Formula	Symmetry	Case	Theory	Remark	Result
Mg$_2$AlTaO$_6$	Fm$\bar{3}$m	-	revPBE	doubtful	directional harmonic mean hole mass ⟨1/m$_h$*⟩⁻¹ 1.439 m₀
Al$_3$Ga$_3$As$_4$Sb$_2$	Cm	-	WC	-	directional harmonic mean hole mass ⟨1/m$_h$*⟩⁻¹ 0.123 m₀
ordered Sc$_{0.5}$Al$_{0.25}$In$_{0.25}$N	P2/m	-	LDA	-	directional harmonic mean hole mass ⟨1/m$_h$*⟩⁻¹ 0.440 m₀
SnSi$_5$	P2$_1$/m	-	r2SCAN	-	directional harmonic mean hole mass ⟨1/m$_h$*⟩⁻¹ 0.242 m₀; largest normal-mode wavenumber at the simulation cell's Brillouin-zone center 504.9 cm-1
Al$_3$InGa$_2$P$_2$Sb$_4$	C2	-	LDA	-	directional harmonic mean hole mass ⟨1/m$_h$*⟩⁻¹ 0.123 m₀; energy relative to the composition-weighted average of In$_2$GaPSb$_2$ and Al$_2$GaPSb$_2$ in their I$\bar{4}$m2 forms 0.195 meV/atom
Na3LiC2O6	Cm	-	PBEsol	doubtful	directional harmonic mean hole mass ⟨1/m$_h$*⟩⁻¹ 2.878 m₀
SnGe2N4	P21/m	-	PBE	doubtful	directional harmonic mean hole mass ⟨1/m$_h$*⟩⁻¹ 6.512 m₀
lanthanum lutetium oxide (LaLuO$_3$)	P2$_1$/m	-	r2SCAN	doubtful	directional harmonic mean hole mass ⟨1/m$_h$*⟩⁻¹ 5.328 m₀
Ga$_2$AlPAs$_2$	Cm	-	PBEsol+D3(BJ)	-	directional harmonic mean hole mass ⟨1/m$_h$*⟩⁻¹ 0.198 m₀
ordered LiAl$_{0.75}$Ga$_{0.25}$O$_2$	C2	-	PBEsol	doubtful	directional harmonic mean hole mass ⟨1/m$_h$*⟩⁻¹ 2.342 m₀
TaSbO$_5$	Cc	-	mBJ	-	directional harmonic mean hole mass ⟨1/m$_h$*⟩⁻¹ 4.275 m₀
GaS	P-6m2	sheet, 1 layer	PBE+D3(BJ)	-	directional harmonic mean hole mass ⟨1/m$_h$*⟩⁻¹ 3.357 m₀
BiSbTe$_3$	R3m	isolated sheet, 1 layer thick	SCAN	-	directional harmonic mean hole mass ⟨1/m$_h$*⟩⁻¹ 0.343 m₀
ordered In$_{0.5}$Ga$_{0.5}$Se	P6$_3$mc	isolated sheet, number of layers: 2	PBE+D3(BJ)	doubtful	directional harmonic mean hole mass ⟨1/m$_h$*⟩⁻¹ 1.985 m₀
ordered LiZn$_{0.25}$Cd$_{0.75}$P	P$\bar{4}$3m	-	PBE	-	directional harmonic mean hole mass ⟨1/m$_h$*⟩⁻¹ 0.181 m₀; shear modulus (VRH average) 39.04 GPa; Hill-averaged Young's modulus 95.11 GPa; largest normal-mode wavenumber at the simulation cell's Brillouin-zone center 338.5 cm-1; energy relative to the composition-weighted average of LiZnP and LiCdP in their F$\bar{4}$3m forms 6.300 meV/atom; Poisson's ratio from the Hill-averaged bulk and shear moduli 0.218
WSSe	P-3m1	sheet, 2 layers	r2SCAN	-	directional harmonic mean hole mass ⟨1/m$_h$*⟩⁻¹ 0.695 m₀